A neutral vacancy on the O sublattice (V_O) (next to 2 Ti and 1 Zr) in GeO8Ti2Zr [C222] (72-atom host supercell) was studied in DFT (r2SCAN), where its calculated widest gap near the Fermi level equals 2.729 eV and its calculated gap between filled and empty levels equals 0.196 eV.
Within DFT (LDA), B2BaGa2O7 [Cmcm] is found to have a calculated widest gap near the Fermi level of 4.067 eV and a calculated gap between filled and empty levels of 4.067 eV.
As measured, undoped C (diamond, Fd-3m) has a band gap of 5.45 eV. Substitutional Li (Li_C) in rhombohedral graphite (carbon) (sublattice concentration 1/50) was studied in rMS-RPBEl, where its calculated widest gap near the Fermi level equals 0.231 eV and its calculated gap between filled and empty levels equals 0.071 eV.
Within hybrid DFT (HSE06), P substituting for O (P_O) (site 1 of 5) in CoC14N2H18O5 [Pm] (sublattice concentration 1/5) (remark: doubtful) is found to have a calculated widest gap near the Fermi level of 1.978 eV.